First-principles data

Within TPSS, SrMg3Cu2 (P6/mmm) (on the lattice of SrMg3Ag2) is found to have a density of electronic states g(E) within roughly 0.2 eV on either side of the Fermi level of 0.527 states/eV per atom.